Q: What does PBEsol give for the band of the scissor of SiH2 bonded to Cl and Si (one mode per cell) at the reacting site before the step SiH2Cl* → SiH* + HCl(g) (at two bonded surface atoms (Si-SiH2Cl and Si-H)) on otherwise H-passivated (110) surface of Si (cell area 1.3 nm²) (remark: not checked against measurements; rough, from few k-points)?
A: The infrared intensity (per cell, summed over both in-plane directions) is 230 km/mol.

Q: What does PBEsol give for the band of the Si-O stretch of O bonded to two Si (mixed with the O-Si stretch of SiH3 bonded to O; umbrella of SiH3 bonded to O; one mode per cell) at the reacting site before the step O-H* + O-SiH3* → (O)2SiH2* + H2 (earlier: SiH3(NiPr2) binds at O-H and loses NiPr2 as HNiPr2) on amorphous SiO2 slab bearing 4.1 OH per square nanometer of surface (cell area 1.5 nm²) (remark: not checked against measurements; one small patch, and a learned potential made the glass; rough, from few k-points)?
A: The infrared intensity (per cell, summed over both in-plane directions) is 280 km/mol.